DFT results

HSE06 on r2SCAN geometries run on amorphous InGaZnO4, O atom (bonded to 2 Ga and 1 Zn; 3.23 Å from the defect) at interstitial H (charge -1; as a hydroxyl; nearest metals Ga at 2.3 Å, Ga at 2.5 Å, Zn at 2.8 Å, In at 2.9 Å and In at 3.0 Å) (remark: such values missed their lab check; a learned potential made the glass; it may ionize in a larger cell; metals trap two of the electrons, and in HSE06 such forms are almost never as stable as charge +1; includes a lasting rearrangement of the glass) finished: quadrupole coupling C_Q of ¹⁷O = -3.74 MHz